Computed values

With r²SCAN+rVV10, we obtain for cisplatin (Pt(NH3)2Cl2) a 5d-projected electron count per Pt site in the occupied bands of 8.6, a mean energy of the filled platinum 5d states measured from the valence band edge of -2.49 eV, a 2p-projected electron count per N site in the occupied bands of 4.2, a mean energy of the filled nitrogen 2p states measured from the valence band edge of -7.89 eV, a 1s-projected electron count per H site in the occupied bands of 0.5 and a mean energy of the filled hydrogen 1s states measured from the valence band edge of -8.66 eV.
With r²SCAN+U, we obtain for YbMnSi2O7 (C2) a PDOS(E_F) of ytterbium 5d orbitals per eV per atom of Yb of 0.002, a PDOS(E_F) of ytterbium 4f orbitals per eV per atom of Yb of 1.22, a PDOS(E_F) of manganese 3d orbitals per eV per atom of Mn of 0.060, a PDOS(E_F) of silicon 3p orbitals per eV per atom of Si of 0.001 and a PDOS(E_F) of oxygen 2p orbitals per eV per atom of O of 0.023.
With r²SCAN+rVV10, we obtain for SnTaTe2 (P63/mmc) a PDOS(E_F) of tin 5s orbitals per eV per atom of Sn of 0.081, a PDOS(E_F) of tin 5p orbitals per eV per atom of Sn of 0.38, a PDOS(E_F) of tantalum 5d orbitals per eV per atom of Ta of 0.99, a PDOS(E_F) of tellurium 5s orbitals per eV per atom of Te of 0.009 and a PDOS(E_F) of tellurium 5p orbitals per eV per atom of Te of 0.15.
With r2SCAN, we obtain for Ag2Cr2VS6 (C2/m) a magnitude of C_Q(V) of 6.74 MHz and a highest-frequency V NQR line of 1.44 MHz.
With r2SCAN, we obtain for Ca5Ag2Bi (I4/mcm) a mean atoms-in-molecules (AIM) basin volume for Ca of 18.1 Å^3, a mean atoms-in-molecules (AIM) basin volume for Ag of 45.0 Å^3 and a mean atoms-in-molecules (AIM) basin volume for Bi of 63.2 Å^3.
Calculations on Tl3V2F7 (I4/mmm) with HSE06 yield a calculated VBM–CBM gap of 2.0 eV.
With r2SCAN, we obtain for PuNi3-type NdIr3 a cell volume per atom of 18 Å^3/atom.
With r²SCAN+rVV10, we obtain for AuAsTe (Cm) a N(E_F) with SOC of 0.25 per eV per atom.
With r2SCAN, we obtain for Sr4HgF10 (I4/m) a Sr-site V_zz of 0.62 ×10²¹ V/m², an asymmetry parameter of the electric field gradient at Sr of 0.82, a magnitude of C_Q(Sr) of 4.61 MHz and a highest-frequency Sr NQR line of 0.725 MHz.
Calculations on Sr3Zn2Si4 (C2/m) with r2SCAN yield a single-crystal elastic constant C46 of -10.7 GPa.
With r2SCAN, we obtain for ZrRu3Ga2 (P4/mmm) a bare intraband plasma frequency ħω_p of 5.51 eV, a smallest eigenvalue of the unscreened plasma frequency tensor of 5.13 eV, a lowest bulk plasmon energy of 20.29 eV, a fraction of incident sunlight absorbed by an opaque specimen of 47 %, a visible light transmittance of a 10 nm film of 26 % and a bandwidth of hyperbolic dispersion of 0.00 eV.
With r²SCAN+U, we obtain for Li2Tl3MoF9 (P-3m1) a magnitude of the Mo spin magnetic moment with spin-orbit coupling of 1.12 Bohr magnetons and a total spin moment M_spin with spin–orbit coupling (SOC) of 2.00 μB per formula unit.
Calculations on CaYNi2As2 (P-3m1) with r2SCAN yield a real dielectric function ε_1(633 nm) of 2.6 and an ε_2 at 633 nm of 9.2.
Calculations on WCoB (Pnma) with r2SCAN yield a N(E_F) with SOC of 0.20 per eV per atom and a cohesion energy calculated with SO coupling of 6.50 eV per atom.
Calculations on Cr4(P4O13)(PO4)(P2O7) (P-1) with r²SCAN+U yield an average net Bader charge per Cr atom of 2.06 e, an average net Bader charge per P atom of 3.90 e and an average net Bader charge per O atom of -1.48 e.
Calculations on V2Pt3 (I4/mmm) with r2SCAN yield a net magnetization of 0.0 μB per atom.